First-principles data

LDA predicts that the (010) Ag2SiSe3 surface (#36) (film thickness 10.8 Å) has an ionization potential (IP) of 5.57 eV.

optB86b-vdW predicts that the (11-20) KIrS2 surface (#166) (film thickness 9.3 Å) has an ionization potential (IP) of 3.64 eV.

HSE03 predicts that the (11-20) surface of InGa3N2As2 (P3m1) (7.2 Å film) has an ionization potential (IP) of 5.15 eV.

r²SCAN+rVV10 gives the (010) surface of Mn2GeO4 (Pbam) (13.9 Å film) (remark: not the ground state) an ionization potential (IP) of 4.29 eV.

HISS predicts that the (100) Al2SSe2 surface (#44) (film thickness 11.4 Å) has an ionization potential (IP) of 7.38 eV.

HSE06 gives the (11-20) MgHfAs2 surface (#160) (film thickness 7.6 Å) an ionization potential (IP) of 4.54 eV.

r²SCAN gives the (100) matlockite-type BaFI surface (film thickness 9.2 Å) an ionization potential (IP) of 5.44 eV.

GGA-PBEsol predicts that the (100) surface of Ruddlesden-Popper Sr2TiO4 (I4/mmm) (5.8 Å film) has an ionization potential (IP) of 3.90 eV.

HISS predicts that the (010) surface of Cd3SeTe2 (Cc) (6.7 Å film) has an ionization potential (IP) of 6.02 eV.

HISS+SOC gives the (11-20) CaLa2ZrO6 surface (#148) (film thickness 6.0 Å) an ionization potential (IP) of 6.60 eV.

HSEsol predicts that the (100) Ba2CdBi2 surface (#36) (film thickness 7.5 Å) has an ionization potential (IP) of 3.82 eV.

LDA gives a two-dimensional structure of Ga2SeS (#6) (number of layers: 1) an ionization potential (IP) of 6.01 eV.

r²SCAN+D3(BJ) predicts that a sheet of ZnRe2O8 (P-3m1) (1 layer) has an ionization potential (IP) of 9.16 eV.

rev-vdW-DF2 gives a two-dimensional structure of W2MoS4Te2 (#8) (number of layers: 1) (remark: doubtful) an ionization potential (IP) of 4.97 eV.

LDA predicts that the (110) surface of NaTaN2 (I-42d) (11.3 Å film) has an ionization potential (IP) of 4.16 eV.

LDA predicts that a two-dimensional structure of ZrICl (#12) (number of layers: 1) has an ionization potential (IP) of 4.17 eV.

r²SCAN gives the (11-20) MgCuAs surface (#186) (film thickness 8.2 Å) an ionization potential (IP) of 4.08 eV.

HSE06 predicts that a neutral gallium antisite on the boron site in a sheet of GaBNP (32-site supercell) has an ionization potential (IP) of 5.82 eV.

MS0 gives the (11-20) surface of RaCa2As2 (P-3m1) (7.3 Å film) an ionization potential (IP) of 3.57 eV.

GGA-PBEsol gives the (100) surface of SrZnO2 (Pnma) (5.8 Å film) an ionization potential (IP) of 5.13 eV.

r²SCAN+rVV10 gives the (10-10) Cu2FeAlO4 surface (#164) (film thickness 4.9 Å) an ionization potential (IP) of 4.99 eV.

GGA-PBEsol gives the (010) In5PAsSb3 surface (#44) (film thickness 8.9 Å) an ionization potential (IP) of 4.62 eV.

vdW-DF3-opt2 predicts that the (100) RbCaSb surface (#129) (film thickness 16.0 Å) has an ionization potential (IP) of 3.63 eV.

HSE06 predicts that the (100) InGa2As2Sb surface (#119) (film thickness 6.3 Å) has an ionization potential (IP) of 5.01 eV.